Ga2AlAs3 in Imm2, -0.75% biaxial strain in the (001) plane by r2SCAN → volume 23 Å³ per atom